Relaxed structures from a DFT study of Ti substituting for Ni at the (011) twin boundary in MnP-type NiSi

They can include metastable forms and reference structures, such as a clean host or a free molecule. Learned potentials proposed many of the starting structures, and made any amorphous part.

A bicrystal and its third vector (Ni79Si80Ti), relaxed in r2SCAN:
160
Lattice="5.111 6.4961 -0.0021 -5.111 6.4961 0.0021 -0.012 0.0001 28.8137" pbc="T T T"
Ni 1.278 2.071 0
Ni -1.279 2.719 0.003
Ni -1.278 5.319 0.007
Ni 3.833 5.319 -0.004
Ni -3.834 5.965 0.002
Ni 1.277 5.966 0
Ni 1.278 8.568 0
Ni -1.278 9.215 0.002
Si -0.401 0.746 0.952
Si 0.401 3.996 0.951
Si -0.4 7.245 0.953
Si 0.4 10.493 0.951
Si -2.849 5.525 1.964
Si 2.265 5.527 1.96
Si -2.266 8.774 1.961
Si 2.846 8.773 1.961
Ni -1.219 4.198 2.687
Ni -3.894 7.448 2.689
Ni 1.218 7.448 2.689
Ni -1.22 10.694 2.689
Ni 1.314 3.65 3.071
Ni -1.317 6.897 3.071
Ni 3.796 6.896 3.069
Ni 1.314 10.144 3.069
Si -0.348 2.33 3.847
Si 0.346 5.58 3.842
Si -0.35 8.826 3.846
Si 0.347 12.074 3.841
Si -2.188 3.984 4.79
Si 2.923 3.984 4.792
Si -2.922 7.233 4.792
Si 2.19 7.23 4.79
Ni 1.241 2.684 5.586
Ni -1.242 5.934 5.588
Ni 3.872 5.934 5.585
Ni 1.241 9.179 5.58
Ni -1.315 2.1 5.934
Ni -3.791 5.348 5.926
Ni 1.315 5.349 5.925
Ni -1.316 8.599 5.935
Si 0.365 0.799 6.708
Si -0.367 4.05 6.706
Si 0.361 7.296 6.705
Si -0.36 10.546 6.703
Si -2.194 5.698 7.673
Si 2.92 5.689 7.665
Si -2.916 8.939 7.671
Si 2.197 8.937 7.661
Ni 1.235 4.39 8.428
Ni 3.873 7.634 8.446
Ni 1.241 10.889 8.435
Ni -1.241 7.638 8.461
Ni -1.324 3.808 8.789
Ni -3.796 7.057 8.8
Ni 1.316 7.05 8.782
Ni -1.309 10.304 8.783
Si 0.358 2.51 9.578
Si -0.363 5.746 9.582
Si 0.39 9.008 9.56
Si -0.342 12.244 9.589
Si 2.179 4.136 10.514
Si -2.924 4.18 10.541
Si 2.901 7.389 10.528
Si -2.211 7.39 10.552
Ni -1.218 9.337 11.236
Ni -1.261 2.839 11.299
Ni 1.238 6.078 11.305
Ni -3.871 6.104 11.408
Ni 3.76 5.489 11.642
Ni 1.317 2.287 11.677
Ni -1.338 5.508 11.677
Ni 1.337 8.781 11.666
Si -0.395 0.951 12.361
Si 0.288 4.201 12.437
Si -0.284 7.441 12.41
Si 0.269 10.677 12.445
Si -2.074 9.103 13.311
Si 2.16 5.786 13.437
Si 2.955 9.008 13.438
Si -2.937 5.654 13.484
Ni 1.266 3.848 14.407
Ni -1.278 4.437 14.421
Ni -1.283 7.107 14.384
Ni 3.815 7.107 14.432
Ni 1.266 7.671 14.406
Ti -3.845 7.761 14.407
Ni 1.266 10.2 14.407
Ni -1.301 10.933 14.404
Si 0.359 12.151 15.333
Si 0.373 5.786 15.377
Si -0.422 9.007 15.38
Si -0.504 2.604 15.509
Si -2.851 4.179 16.373
Si 2.242 4.2 16.377
Si 2.814 7.44 16.405
Si -2.187 7.446 16.456
Ni 1.214 2.285 17.137
Ni 3.869 5.507 17.138
Ni 1.194 8.779 17.15
Ni -1.229 5.487 17.173
Ni -3.82 6.102 17.413
Ni 1.293 6.077 17.51
Ni -1.32 9.334 17.52
Ni -1.363 2.839 17.583
Si -0.37 0.892 18.267
Si 0.351 4.135 18.3
Si -0.371 7.387 18.288
Si 0.343 10.675 18.276
Si -2.237 5.746 19.229
Si 2.894 5.745 19.233
Si -2.939 9.005 19.238
Si 2.141 9.007 19.255
Ni -1.271 3.807 20.036
Ni 1.215 7.049 20.032
Ni -3.896 7.056 20.019
Ni -1.256 10.303 20.03
Ni 1.296 4.389 20.386
Ni -1.342 7.633 20.37
Ni 3.772 7.637 20.355
Ni 1.29 10.888 20.38
Si 0.336 2.441 21.145
Si -0.386 12.193 21.146
Si -0.389 5.688 21.152
Si 0.334 8.935 21.154
Si -2.22 4.049 22.116
Si 2.897 4.049 22.111
Si -2.945 7.294 22.108
Si 2.17 7.295 22.109
Ni -1.264 2.102 22.884
Ni -3.9 5.348 22.892
Ni 1.216 5.348 22.889
Ni -1.265 8.595 22.885
Ni 1.29 2.683 23.228
Ni -1.341 5.933 23.232
Ni 3.773 5.933 23.228
Ni 1.29 9.179 23.234
Si 0.342 0.736 24.025
Si -0.392 3.984 24.025
Si 0.341 7.23 24.024
Si -0.392 10.479 24.029
Si -2.927 5.577 24.975
Si 2.185 5.579 24.972
Si -2.232 8.826 24.972
Si 2.881 8.826 24.97
Ni 1.217 3.65 25.743
Ni -1.265 6.896 25.747
Ni 3.848 6.896 25.745
Ni 1.217 10.143 25.745
Ni -1.36 4.197 26.129
Ni -3.797 7.448 26.129
Ni 1.313 7.447 26.125
Ni -1.361 10.694 26.131
Si -0.313 2.278 26.857
Si 0.266 5.527 26.854
Si -0.315 8.773 26.856
Si 0.269 12.021 26.853
Si -2.98 3.997 27.866
Si 2.13 3.996 27.863
Si -2.179 7.243 27.867
Si 2.931 7.245 27.863

A bicrystal and its third vector (Ni39Si40Ti), relaxed in r2SCAN:
80
Lattice="5.111 0 -0.0044 0 6.4961 0.0006 -0.0249 0.0028 28.9087" pbc="T T T"
Ni 1.278 2.072 0.002
Ni 3.834 2.717 0.001
Ni 3.834 5.32 0.001
Ni 1.278 5.963 0.001
Si 4.713 0.747 0.952
Si 0.4 3.996 0.953
Si 2.848 2.278 1.962
Si 2.263 5.528 1.963
Ni 1.219 0.954 2.692
Ni 3.893 4.199 2.691
Ni 3.797 0.401 3.072
Ni 1.316 3.649 3.073
Si 4.763 2.331 3.848
Si 0.349 5.58 3.845
Si 2.191 0.736 4.794
Si 2.924 3.986 4.794
Ni 1.243 2.683 5.584
Ni 3.873 5.936 5.589
Ni 3.798 2.102 5.937
Ni 1.32 5.35 5.929
Si 0.365 0.8 6.714
Si 4.751 4.051 6.706
Si 2.199 2.446 7.668
Si 2.921 5.699 7.673
Ni 1.24 4.397 8.433
Ni 3.872 1.143 8.467
Ni 1.318 0.56 8.798
Ni 3.796 3.815 8.788
Si 0.385 2.518 9.564
Si 4.771 5.746 9.596
Si 2.167 4.161 10.533
Si 2.9 0.881 10.553
Ni 3.877 2.84 11.238
Ni 1.241 6.095 11.412
Ni 1.323 2.285 11.672
Ni 3.764 5.473 11.651
Si 4.73 0.943 12.38
Si 0.275 4.176 12.474
Si 3.037 2.659 13.328
Si 2.191 5.743 13.506
Ni 3.809 0.729 14.456
Ti 1.253 1.318 14.453
Ni 1.254 3.826 14.458
Ni 3.81 4.472 14.455
Si 0.317 5.744 15.408
Si 4.58 2.659 15.582
Si 2.235 4.182 16.44
Si 2.888 0.946 16.53
Ni 1.184 2.29 17.237
Ni 3.855 5.478 17.262
Ni 1.266 6.1 17.501
Ni 3.742 2.843 17.673
Si 4.719 0.886 18.359
Si 0.34 4.165 18.378
Si 2.122 2.522 19.347
Si 2.847 5.75 19.316
Ni 1.19 0.564 20.114
Ni 3.822 3.819 20.123
Ni 3.747 1.148 20.444
Ni 1.268 4.401 20.478
Si 0.309 2.451 21.243
Si 4.697 5.703 21.238
Si 2.142 0.805 22.198
Si 2.867 4.056 22.205
Ni 3.82 2.107 22.974
Ni 1.187 5.354 22.983
Ni 1.264 2.688 23.327
Ni 3.746 5.941 23.322
Si 0.316 0.741 24.118
Si 4.694 3.991 24.117
Si 2.855 2.336 25.063
Si 2.158 5.585 25.066
Ni 3.821 0.406 25.839
Ni 1.191 3.654 25.839
Ni 1.288 0.959 26.219
Ni 3.725 4.204 26.221
Si 4.77 2.283 26.949
Si 0.244 5.533 26.948
Si 2.905 0.753 27.959
Si 2.106 4.002 27.959
